DFT results

When neutral interstitial Cu ($\mathrm{Cu_{i}}$) in monoclinic ScCu$_{4}$Ga$_{3}$O$_{8}$ in P2/m, #10 (32-atom cell, from the pure elements) is calculated with BLYP (remark: doubtful: it includes the strain energy of another functional's geometry), the formation energy E$_{f}$ is 4.2 eV.